Simulation summary

Ga_Al defect near the Al₂O₃/In₀.₅Ga₀.₅As(001) interface with cation termination, 1.6 Å into the amorphous Al2O3 from interface 2, the lower cation-terminated (001) face of In0.5Ga0.5As against Al2O3, at a site bonded to 4 O by HSE (remark: one site in one model; shallow levels aren't counted; includes a wider rearrangement of the stack) => charge state stable throughout the band gap of In₀.₅Ga₀.₅As 0.00 e